Simulation summary

intermetallic SrAg2In in F-43m
functional: GGA-PBEsol
remark: doubtful
mean Fermi velocity: 6.089 10⁵ m/s

ordered Cs1.5Na1.5P in R-3m
functional: GGA-PBEsol
elastic constant C13: 9.14 GPa
elastic constant C33: 26.67 GPa
elastic constant C44: 6.19 GPa
Poisson's ratio (Hill average): 0.342
longitudinal speed of sound in a polycrystal: 2.509 km/s
transverse speed of sound in a polycrystal: 1.228 km/s